DFT results

Ge, doped with 10^20.12 cm⁻³ B, grown at 600 °C by our DFT code (r2SCAN) (remark: an upper limit) -> log10 of the compensating charge concentration in cm⁻³ 12
zinc-doped GaAs containing 50 mol% GaP, with a dopant concentration of 10^17.45 cm⁻³, after growth in 10^−1 bar of hydrogen at 550 °C and anion share 0.45 followed by annealing at 550 °C by VASP (PBEsol) (remark: an upper limit) -> log10 of the compensating charge concentration in cm⁻³ 12
WS2 containing 10^17 Nb atoms/cm³, grown at 900 °C and anion richness 0.8 (0 = anion-poor, 1 = anion-rich) by our DFT code (r2SCAN) (remark: an upper limit) -> log10 of the compensating charge concentration in cm⁻³ 12
Be-doped CuAlO2 (10^15 cm⁻³) grown at 900 °C with an anion share of 1 and a Cu share of 1 by VASP (PBEsol with hybrid band edges) -> log10 of the compensating charge concentration in cm⁻³ 17.3, thermodynamic supersaturation -0.427 eV